| crystal | space group | method | result | measured |
|---|---|---|---|---|
| LiBiSCl₂ | Cmcm | HSE06 | calculated smallest direct band-gap energy E_g,dir 3.19 eV | - |
| CsPb₂BiF₈ | P3̄m1 | HSE06 | calculated smallest direct band-gap energy E_g,dir 5.37 eV; ρ_calc 6.44 g cm⁻³; decomposition energy (negative if stable) 56 meV per atom | - |
| Li₄ZrTiN₄ | P2 | HSE06 | calculated smallest direct band-gap energy E_g,dir 2.94 eV; ρ_calc 3.94 g cm⁻³; decomposition energy (negative if stable) 32 meV per atom | - |
| Mg3Cd3(BO3)4 | R3 | r2SCANh | calculated smallest direct band-gap energy E_g,dir 4.05 eV; ρ_calc 4.25 g cm⁻³ | - |
| Rb₄Na₂Pd₃H₆ | I4/mmm | HSE06 | calculated smallest direct band-gap energy E_g,dir 1.69 eV | - |
| CsMnFeS₃ | C222₁ | HSE06 | calculated smallest direct band-gap energy E_g,dir 1.98 eV | - |
| Be₄In₃Al₅S₁₆ | P1 | r2SCAN | calculated smallest direct band-gap energy E_g,dir 3.03 eV | - |
| AlPS₄ | P4̄2c | HSE06 | calculated smallest direct band-gap energy E_g,dir 3.76 eV | - |
| Bi3Se4Br | C2/m | HSE06 | calculated smallest direct band-gap energy E_g,dir 1.60 eV | - |
| AgTaWO6 | R3 | HSE06 | calculated smallest direct band-gap energy E_g,dir 3.21 eV | - |
| Ca₂Zr₅O₁₂ | P1 | HSE06 | calculated smallest direct band-gap energy E_g,dir 5.45 eV | - |
| CuCdSi₃As₅ | P1 | HSE06 | calculated smallest direct band-gap energy E_g,dir 1.34 eV | - |
| Ba₃Si₂O₇ | R3m | HSE06 | calculated smallest direct band-gap energy E_g,dir 4.11 eV; ρ_calc 4.67 g cm⁻³; decomposition energy (negative if stable) 123 meV per atom | - |
| PbThO₃ | P4/nmm | HSE06 | calculated smallest direct band-gap energy E_g,dir 3.43 eV; ρ_calc 9.18 g cm⁻³; decomposition energy (negative if stable) 21 meV per atom | - |
| SnPS₃ | Pc | PBE | calculated smallest direct band-gap energy E_g,dir 2.23 eV | - |
| HeCoF₃ | Cmmm | r2SCAN+U | calculated smallest direct band-gap energy E_g,dir 2.06 eV | - |
| BaMnO₃ | Pm3̄m | r2SCAN | calculated smallest direct band-gap energy E_g,dir 0.78 eV | - |
| BaAu₂P₄ | C222 | r2SCAN | calculated smallest direct band-gap energy E_g,dir 1.00 eV | - |
| Pb₂MgTeO₆ | C2/m | HSE06 | calculated smallest direct band-gap energy E_g,dir 4.08 eV | - |
| OsC₃O₃I₃ | P1̄ | r2SCAN+rVV10 | calculated smallest direct band-gap energy E_g,dir 1.26 eV | - |
| TlSbTe₂ | R3̄m | HSE06 | calculated smallest direct band-gap energy E_g,dir 0.33 eV | - |
| KScTa2O7 | I-4m2 | HSE06 | calculated smallest direct band-gap energy E_g,dir 4.43 eV; ρ_calc 6.54 g cm⁻³; decomposition energy (negative if stable) 36 meV per atom | - |
| LaGa₂(BO₃)₃ | P321 | HSE06 | calculated smallest direct band-gap energy E_g,dir 6.42 eV | - |
| PbSnF₆ | R3̄ | HSE06 | calculated smallest direct band-gap energy E_g,dir 7.14 eV; ρ_calc 6.49 g cm⁻³ | - |
| LiScGeO4 | Pnma | HSE06 | calculated smallest direct band-gap energy E_g,dir 5.96 eV | - |
| LiBF4 | Cmcm | PBE0 | calculated smallest direct band-gap energy E_g,dir 11.63 eV; ρ_calc 2.31 g cm⁻³; decomposition energy (negative if stable) 22 meV per atom | LiBF4 (orthorhombic): density 1.967 g/cm³ |
| C3NCl | P21/m | HSE06 | calculated smallest direct band-gap energy E_g,dir 5.00 eV | - |
| PbS | R3 | HSE06 | calculated smallest direct band-gap energy E_g,dir 2.02 eV | PbS (rocksalt, Fm-3m): smallest direct gap 0.41 eV (300 K) |
| FeMoI4Cl | C2/m | r2SCAN+U+rVV10 | calculated smallest direct band-gap energy E_g,dir 2.23 eV | - |
| PbTa(BF₄)F₆ | P1 | HSE06 | calculated smallest direct band-gap energy E_g,dir 7.35 eV | - |
| layered LiFeO₂ | - | HSE06 | calculated smallest direct band-gap energy E_g,dir 3.70 eV; ρ_calc 4.33 g cm⁻³ | LiFeO2 (cubic, Fm-3m): density 4.368 g/cm³ (single crystal) |
| TaMnCoAl | F4̄3m | r2SCAN | calculated smallest direct band-gap energy E_g,dir 0.55 eV | - |